First-principles data

VRuIrSi3 in Pmm2 | OFR2 | average DOS within approximately ±0.2 eV of the Fermi level: 0.609 states/eV per atom
CaZn5As4 in P-3m1, no. 164 | r2SCAN | average DOS within approximately ±0.2 eV of the Fermi level: 0.119 states/eV per atom
Ag5NiSn2 in R3m, no. 160 | r2SCAN | average DOS within approximately ±0.2 eV of the Fermi level: 0.331 states/eV per atom
Y3SiN in Cmcm, no. 63 | WC | average DOS within approximately ±0.2 eV of the Fermi level: 0.903 states/eV per atom
WCo2 in C2/m, no. 12 | vdW-DF-C09 | average DOS within approximately ±0.2 eV of the Fermi level: 1.108 states/eV per atom
Au4MnSe4 in I-42m, no. 121, with the lattice vectors of Au4MnTe4 | r²SCAN+rVV10 | average DOS within approximately ±0.2 eV of the Fermi level: 0.555 states/eV per atom | degree of spin polarisation around E_F: 28.82 % | maximum site-projected spin moment: 4.343 μ_B
Sn3Ge2 in Cm, no. 8, [100], [010] shear strain component = +2.4% | HSE06 | average DOS within approximately ±0.2 eV of the Fermi level: 0.368 states/eV per atom
Mo3Pt4Co in Cmm2, no. 35 | r²SCAN+rVV10 | average DOS within approximately ±0.2 eV of the Fermi level: 0.814 states/eV per atom
Cs2TaCl6 in P-3m1, no. 164, with the lattice vectors of Cs2TaBr6 | PBEsol | average DOS within approximately ±0.2 eV of the Fermi level: 1.296 states/eV per atom
Hf2TaV3C4 in P-3m1, on the lattice of Ti2TaV3C4 | r2SCAN | average DOS within approximately ±0.2 eV of the Fermi level: 0.406 states/eV per atom | degree of spin polarisation around E_F: 20.36 % | maximum site-projected spin moment: 0.868 μ_B
ZrRuCuAl in F-43m, no. 216 | TM | average DOS within approximately ±0.2 eV of the Fermi level: 0.599 states/eV per atom | average band velocity magnitude at E_F: 4.411 10⁵ m/s
B4P2NSb in P3m1, no. 156 | PBEsol | average DOS within approximately ±0.2 eV of the Fermi level: 0.167 states/eV per atom